Computed values

* orthorhombic Pt$_2$K$_3$O$_4$ in Cmcm, no. 63: HISS density of states within about 0.4 eV of the Fermi level 0.231 states/eV per atom
* monoclinic Zr$_2$ScMg$_3$ in C2/m, no. 12, Sc$_{Zr}^{0}$ (next to 5 Mg, 1 Sc and 6 Zr), 36-atom simulation cell: r2SCAN+D3(BJ) density of states within about 0.4 eV of the Fermi level 0.864 states/eV per atom
* K2BaCuN6O12 in Fmmm: DFT-PBEsol density of states within about 0.4 eV of the Fermi level 0.131 states/eV per atom, spin polarisation near the Fermi level -31.05 %, largest spin moment on one atom 0.481 μB
* hexagonal Zn$_3$La$_4$Si$_5$ in P$\bar{6}$m2, no. 187, Ag$_{Zn}$ (site 1 of 2), site fraction 1/9: DFT (r2SCAN) density of states within about 0.4 eV of the Fermi level 0.437 states/eV per atom
* trigonal WTaS$_2$Se$_2$ in P3m1, no. 156, Se$_{W}^{0}$, 24-atom simulation cell: r2SCAN+rVV10 density of states within about 0.4 eV of the Fermi level 0.440 states/eV per atom
* monoclinic Ga$_8$Cu$_4$Y in C2/m, no. 12, v$_{Cu}^{0}$, 26-atom simulation cell: HISS density of states within about 0.4 eV of the Fermi level 0.236 states/eV per atom
* cubic InCoMn$_2$ in F$\bar{4}$3m, no. 216, v$_{Mn}^{0}$ (next to 4 Co and 4 Mn), 32-atom simulation cell: DFT-PBEsol (remark: doubtful) density of states within about 0.4 eV of the Fermi level 0.741 states/eV per atom, spin polarisation near the Fermi level 18.54 %, net spin moment of the cell 8.889 μB, largest spin moment on one atom 3.128 μB
* D019 Ti3In in P63/mmc, Bi substituting for Ti, 1 in 18: DFT-PBEsol (remark: doubtful: the average over energy may be far from the value at the Fermi level itself, and can even change the other way) density of states within about 0.4 eV of the Fermi level 1.231 states/eV per atom
* orthorhombic Ga$_6$Cu$_6$Zr in Immm, no. 71, Mn$_{Cu}$ (site 1 of 2), 16.7% Mn substitution: DFT (r2SCAN) density of states within about 0.4 eV of the Fermi level 0.329 states/eV per atom, spin polarisation near the Fermi level -18.62 %, net spin moment of the cell 3.677 μB, largest spin moment on one atom 3.548 μB
* trigonal AgNi$_2$Te$_3$ in P$\bar{3}$m1, no. 164, Ni$_{i}^{0}$, 36-atom simulation cell: hybrid DFT (HSE06) density of states within about 0.4 eV of the Fermi level 0.245 states/eV per atom
* cubic Cu$_7$Rh in Fm$\bar{3}$m, no. 225: hybrid DFT (HSE06) density of states within about 0.4 eV of the Fermi level 0.324 states/eV per atom
* tetragonal Pt$_{14}$CoV in P4/mmm, no. 123, Co$_{Pt}^{0}$ (site 1 of 5), 32-atom simulation cell: EV93 density of states within about 0.4 eV of the Fermi level 1.179 states/eV per atom, spin polarisation near the Fermi level -9.76 %, net spin moment of the cell 11.48 μB, largest spin moment on one atom 2.193 μB
* rhombohedral GaCu$_2$RuSc$_4$ in R$\bar{3}$m, no. 166, Si$_{Ga}$, site fraction 1/4: BEEF-vdW density of states within about 0.4 eV of the Fermi level 0.640 states/eV per atom
* GaAl5N3As3 in P1, neutral Al vacancy (next to 5 As), 24-atom cell: SCAN+rVV10 density of states within about 0.4 eV of the Fermi level 0.197 states/eV per atom
* monoclinic Zn$_6$Ag$_5$La$_3$ in C2/m, no. 12, v$_{La}^{0}$ (18-fold site), 28-atom simulation cell: DFT (LDA) density of states within about 0.4 eV of the Fermi level 0.542 states/eV per atom
* hexagonal InNiNb$_4$C$_2$ in P$\bar{6}$m2, no. 187, O$_{i}^{0}$, 32-atom simulation cell: DFT (LDA) density of states within about 0.4 eV of the Fermi level 0.528 states/eV per atom